First-principles data

PBE+D3(BJ) gives the dicopper tin trisulfide (010) surface (space group Cc) (slab thickness = 17.4 Å) an E_vac − E_CBM of 4.89 eV.